Calculations on a substitutional Nb atom occupying the Li site at the (11-20) wall between 180° domains in R3c LiNbO3 (the Y wall, charge +4, defect at (0.25, 0.25, 0.25) of the non-polar parent's rhombohedral cell, one defect per 82 Å² of wall) with r2SCAN+rVV10 yield a distance from Nb to its nearest bonded neighbour at the lowest-energy domain-wall site of 1.89 Å, an AIM charge of Nb (Bader partitioning) at its optimal site at the domain wall of 2.85 e, a distance from Nb to its nearest bonded neighbor in the preferred domain of 1.89 Å and a QB(Nb), lower-energy domain of 2.85 e.